DFT results

With DFT (PBEsol), we obtain for Ba2NiCdC6 (space group Fm-3m) a density of 5.654 g/cm³, a mean distance to the nearest neighbour of 2.143 Å, a lattice constant a of 8.473 Å and a mean distance from the Ni site to its 6 nearest neighbours of 1.864 Å.

Calculations on ScCu2GaO4 (space group C2/m) with DFT (PBEsol) yield a density of 5.372 g/cm³, a mean distance to the nearest neighbour of 1.883 Å, a lattice constant a of 11.53 Å, a lattice constant b of 3.095 Å, a lattice constant c of 5.366 Å and a β of the conventional cell of 99.15 °.

With DFT (PBEsol), we obtain for A15 Mo3Ga (+2.4% biaxial strain in the (110) plane) a density of 9.717 g/cm³, a mean distance to the nearest neighbour of 2.539 Å, a shortest distance from Ga to its first shell of neighbours of 2.718 Å, a longest distance from Ga to its first shell of neighbours of 2.801 Å and a strain normal to the (110) plane of -1.821 %.

In the lab, ZrRu (Pm-3m) shows a = 3.25 Å (CsCl type). With DFT (PBE), we obtain for CsCl-type ZrRu a density of 9.116 g/cm³, a mean distance to the nearest neighbour of 2.834 Å, a lattice constant a of 3.272 Å and a mean distance from the Zr site to its 8 nearest neighbours of 2.834 Å.

With DFT-LDA, we obtain for TaMnRuAl (space group F-43m) a density of 11.26 g/cm³, a mean distance to the nearest neighbour of 2.593 Å, a lattice constant a of 5.989 Å and a mean distance from the Ru site to its 8 nearest neighbours of 2.593 Å.

With DFT (PBEsol), we obtain for TiNb (space group R-3m) a density of 6.931 g/cm³, a mean distance to the nearest neighbour of 2.794 Å, a lattice constant a of 9.144 Å and a lattice constant c of 5.589 Å.

Calculations on TaMo2Si6 (space group C222) with DFT (PBE) yield a density of 7.160 g/cm³, a mean distance to the nearest neighbour of 2.559 Å, a lattice constant a of 4.712 Å, a lattice constant b of 8.104 Å, a lattice constant c of 6.576 Å and a mean distance from the Mo site to its 10 nearest neighbours of 2.658 Å.

Experiment gives LiInSe2 (orthorhombic, Pna21) a density of 4.47 g/cm³. With DFT (PBEsol), we obtain for LiInSe2 (space group P3m1) a density of 4.524 g/cm³, a mean distance to the nearest neighbour of 2.516 Å, a lattice constant a of 4.172 Å, a lattice constant c of 6.810 Å and a mean distance from the Se site to its 4 nearest neighbours of 2.573 Å.

Experimentally, KCuCl3 (monoclinic, P21/c) has a density of 2.86 g/cm³. Calculations on KCuCl3 (space group Pm-3m) with DFT (PBE) yield a density of 3.026 g/cm³, a mean distance to the nearest neighbour of 2.631 Å, a lattice constant a of 4.859 Å and a mean distance from the Cu site to its 6 nearest neighbours of 2.429 Å.

In the lab, Cs2TaCl6 (Fm-3m) shows a = 10.32 Å (K2PtCl6 type). With DFT (PBE), we obtain for Cs2TaCl6 (space group Fm-3m) a density of 3.694 g/cm³, a mean distance to the nearest neighbour of 2.719 Å, a lattice constant a of 10.59 Å and a mean distance from the Ta site to its 6 nearest neighbours of 2.425 Å.

Calculations on YMnGa (space group P4/nmm) with DFT (PBEsol) yield a density of 6.247 g/cm³, a mean distance to the nearest neighbour of 2.663 Å, a lattice constant a of 4.078 Å, a lattice constant c of 6.828 Å and a mean distance from the Ga site to its 4 nearest neighbours of 2.504 Å.

Calculations on MgGeSi2O7 (space group C2) with DFT (PBE) yield a density of 3.770 g/cm³, a mean distance to the nearest neighbour of 1.696 Å, a lattice constant a of 6.441 Å, a lattice constant b of 8.093 Å, a lattice constant c of 4.609 Å and a β of the conventional cell of 103.6 °.

With DFT (PBE), we obtain for BeCd2HgSe4 (space group Pm) a density of 5.904 g/cm³, a mean distance to the nearest neighbour of 2.468 Å, a lattice constant a of 6.018 Å, a lattice constant b of 4.167 Å, a lattice constant c of 8.415 Å and a β of the conventional cell of 90.03 °.

Calculations on HfZrGe2O8 (space group P-4m2) with DFT (PBEsol) yield a density of 6.085 g/cm³, a mean distance to the nearest neighbour of 1.930 Å, a lattice constant a of 3.815 Å, a lattice constant c of 10.18 Å and a mean distance from the Ge site to its 6 nearest neighbours of 1.928 Å.

Calculations on SnGeSe2 (space group Cmc2_1) with rev-vdW-DF2 yield a density of 5.646 g/cm³, a mean distance to the nearest neighbour of 2.703 Å, a lattice constant a of 5.860 Å, a lattice constant b of 5.897 Å, a lattice constant c of 11.89 Å and a mean distance from the Se site to its first shell of neighbours of 2.725 Å.

Calculations on SnSi2S6 (space group C2) with DFT (PBE) yield a density of 2.765 g/cm³, a mean distance to the nearest neighbour of 2.179 Å, a lattice constant a of 11.00 Å, a lattice constant b of 5.739 Å, a lattice constant c of 6.987 Å and a β of the conventional cell of 91.89 °.

With DFT (PBE), we obtain for CdNiO2 (space group R-3m) a density of 7.468 g/cm³, a mean distance to the nearest neighbour of 2.195 Å, a lattice constant a of 3.168 Å, a lattice constant c of 15.59 Å and a mean distance from the Cd site to its 6 nearest neighbours of 2.356 Å.

With r2SCAN meta-GGA, we obtain for Ta2Nb3VN6 (space group P3m1) (P3m1 order with 0% unlike pairs) a density of 10.22 g/cm³, a mean distance to the nearest neighbour of 2.198 Å, a lattice constant a of 2.921 Å and a lattice constant c of 34.11 Å.

Calculations on ZnNi2O4 (space group Cmcm) with DFT (PBEsol) (remark: not the ground state; doubtful) yield a density of 6.668 g/cm³, a mean distance to the nearest neighbour of 1.906 Å, a lattice constant a of 2.876 Å, a lattice constant b of 9.261 Å, a lattice constant c of 9.230 Å and a shortest distance from Ni to another atom of 1.862 Å.

With DFT (PBEsol), we obtain for ZnHg4S5 (space group I-4m2) a density of 7.111 g/cm³, a mean distance to the nearest neighbour of 2.482 Å, a lattice constant a of 4.060 Å, a lattice constant c of 29.13 Å and a mean distance from the Zn site to its 4 nearest neighbours of 2.358 Å.

Calculations on VSiC2 (space group P3m1) with r2SCAN meta-GGA yield a density of 3.945 g/cm³, a mean distance to the nearest neighbour of 1.902 Å, a lattice constant a of 3.108 Å, a lattice constant c of 15.56 Å and a mean distance from the V site to its 4 nearest neighbours of 1.942 Å.

Calculations on TiSi2O6 (space group C2) with DFT (PBEsol) yield a density of 2.502 g/cm³, a mean distance to the nearest neighbour of 1.647 Å, a lattice constant a of 9.405 Å, a lattice constant b of 4.964 Å, a lattice constant c of 5.688 Å and a β of the conventional cell of 91.40 °.

With DFT (PBEsol), we obtain for Li2PbSi (space group P63/mmc) a density of 4.763 g/cm³, a mean distance to the nearest neighbour of 2.796 Å, a lattice constant a of 4.841 Å, a lattice constant c of 8.561 Å and a mean distance from the Li site to its 11 nearest neighbours of 3.084 Å.

With DFT (PBE), we obtain for GaInN2 (space group Cm) a density of 6.372 g/cm³, a mean distance to the nearest neighbour of 2.022 Å, a lattice constant a of 12.52 Å, a lattice constant b of 3.389 Å, a lattice constant c of 8.110 Å and a β of the conventional cell of 105.0 °.

With DFT (PBE), we obtain for HfZr3S8 (space group C2/m) a density of 4.797 g/cm³, a mean distance to the nearest neighbour of 2.610 Å, a lattice constant a of 15.12 Å, a lattice constant b of 4.345 Å, a lattice constant c of 7.570 Å and a β of the conventional cell of 99.45 °.

Calculations on Sn6CSi3 (space group Cm) with r2SCAN meta-GGA yield a density of 5.226 g/cm³, a mean distance to the nearest neighbour of 2.444 Å, a lattice constant a of 22.05 Å, a lattice constant b of 4.083 Å, a lattice constant c of 5.917 Å and a β of the conventional cell of 105.3 °.

Calculations on HfGeSi2O8 (space group P2/m) with DFT (PBE) yield a density of 6.282 g/cm³, a mean distance to the nearest neighbour of 1.844 Å, a lattice constant a of 4.453 Å, a lattice constant b of 2.887 Å, a lattice constant c of 8.950 Å and a β of the conventional cell of 90.89 °.

With DFT (PBE), we obtain for MnFe (space group P4/mmm) (remark: doubtful) a density of 8.794 g/cm³, a mean distance to the nearest neighbour of 2.452 Å, a lattice constant a of 2.452 Å, a lattice constant c of 3.478 Å and a mean distance from the Fe site to its 12 nearest neighbours of 2.455 Å.

With DFT (PBEsol), we obtain for Cu2ZnTiS4 (space group I-42m) a density of 4.146 g/cm³, a mean distance to the nearest neighbour of 2.280 Å, a lattice constant a of 5.325 Å, a lattice constant c of 10.41 Å and a mean distance from the Ti site to its 4 nearest neighbours of 2.288 Å.

Calculations on CrSnO3 (space group R3) with DFT (PBEsol) (remark: not the ground state) yield a density of 6.596 g/cm³, a mean distance to the nearest neighbour of 2.011 Å, a lattice constant a of 5.389 Å, a lattice constant c of 13.13 Å and a mean distance from the Cr site to its 6 nearest neighbours of 1.965 Å.

Experiment gives YTaO4 (phase not stated) a density of 7.5 g/cm³ (Nb-activated phosphor). Calculations on YTaO4 (space group P2_1/c) with DFT (PBE) yield a density of 7.249 g/cm³, a mean distance to the nearest neighbour of 2.011 Å, a lattice constant a of 7.610 Å, a lattice constant b of 5.348 Å, a lattice constant c of 7.601 Å and a β of the conventional cell of 98.59 °.

Calculations on Zn2Bi (space group P6/mmm) with DFT (PBE) yield a density of 8.543 g/cm³, a mean distance to the nearest neighbour of 2.764 Å, a lattice constant a of 4.398 Å, a lattice constant c of 3.943 Å and a mean distance from the Zn site to its 11 nearest neighbours of 3.163 Å.